Calculated properties

Pmc2₁ MgZnO2 with an Mo-for-Mg substitution level of 3.12% (6.6×10²⁰ cm⁻³), ordered alloy, periodic array of neutral dopants, at the undoped r2SCAN lattice, site symmetry 1, no spin-orbit coupling / TASK on r²SCAN geometries (remark: not checked against measurements; another form is close in energy, and other methods may prefer it; dopant states pin the Fermi level, so the carrier count is an estimate) / mean energy of the second-lowest majority-spin Mo d level in the conduction band relative to the VBM 5.19 eV / bottom of the second-lowest majority-spin molybdenum d level in the conduction band above the valence band edge 5.04 eV / second-lowest majority-spin Mo d CB-level top, E − E_VBM 5.31 eV / occupied fraction of the second-lowest majority-spin Mo d-like level in the CB 0.0 % / on-site Mo contribution to the second-lowest majority-channel Mo d state in the conduction band 47 %